Computed values

r2SCAN+rVV10 run on elpasolite cesium lithium lanthanum chloride finished: ρ = 3.47 g/cm³, decomposition energy (negative if stable) = 14 meV per atom, cohesive energy (E_coh) = 4.06 eV per atom [lab value: Cs2LiLaCl6 (elpasolite, Fm-3m): density = 3.3 g/cm³ (single crystal, Ce-doped)]
r2SCAN+rVV10 run on MgAl2Te2Se2 [R-3m] finished: ρ = 4.20 g/cm³, decomposition energy (negative if stable) = -9 meV per atom, cohesive energy (E_coh) = 3.75 eV per atom
r2SCAN+rVV10 run on KBaIr4Sb4 [Cmmm] finished: ρ = 9.70 g/cm³, decomposition energy (negative if stable) = 66 meV per atom, cohesive energy (E_coh) = 4.91 eV per atom, electronic density of states at the Fermi level N(EF) = 0.41 per eV per atom
r2SCAN+rVV10 run on K3BiO4 [Pmn21] finished: ρ = 3.64 g/cm³, cohesive energy (E_coh) = 3.50 eV per atom
r²SCAN run on TaVRu [I4mm] finished: ρ = 12.38 g/cm³, decomposition energy (negative if stable) = 54 meV per atom, cohesive energy (E_coh) = 6.64 eV per atom, electronic density of states at the Fermi level N(EF) = 0.63 per eV per atom
r²SCAN run on SrCdC4 [Fmmm] finished: ρ = 4.22 g/cm³, decomposition energy (negative if stable) = -18 meV per atom, cohesive energy (E_coh) = 5.71 eV per atom, electronic density of states at the Fermi level N(EF) = 0.39 per eV per atom
r2SCAN+rVV10 run on ThC2 [C2/c] finished: ρ = 9.16 g/cm³, decomposition energy (negative if stable) = 15 meV per atom, cohesive energy (E_coh) = 7.65 eV per atom, electronic density of states at the Fermi level N(EF) = 0.39 per eV per atom [lab value: ThC2 (monoclinic, C2/c): density = 8.96 g/cm³, cohesive energy = 7.35 eV per atom (atomization energy from thermochemical data at 298 K)]
PBEsol run on MgAuGa [P-62m] finished: ρ = 9.22 g/cm³, electronic density of states at the Fermi level N(EF) = 0.28 per eV per atom
PBE run on Ni2PtGe [I4/mcm] finished: ρ = 12.32 g/cm³, decomposition energy (negative if stable) = -1 meV per atom, cohesive energy (E_coh) = 5.00 eV per atom, electronic density of states at the Fermi level N(EF) = 0.35 per eV per atom
r²SCAN run on LaAl4 [I4/mmm] finished: ρ = 3.87 g/cm³, decomposition energy (negative if stable) = 5 meV per atom, cohesive energy (E_coh) = 4.04 eV per atom, electronic density of states at the Fermi level N(EF) = 0.50 per eV per atom [lab value: density = 4.08 g/cm³ (tetragonal, X-ray density)]
r²SCAN run on LiSc2Al [Fm-3m] finished: ρ = 2.57 g/cm³, decomposition energy (negative if stable) = 44 meV per atom, cohesive energy (E_coh) = 3.54 eV per atom, electronic density of states at the Fermi level N(EF) = 0.80 per eV per atom
r²SCAN run on beta-V2O5 [P21/m] finished: ρ = 3.71 g/cm³, decomposition energy (negative if stable) = 27 meV per atom, cohesive energy (E_coh) = 5.81 eV per atom [lab value: V2O5 (Pmmn): cohesive energy = 5.56 eV per atom; V2O5 (orthorhombic, Pmmn): density = 3.36 g/cm³]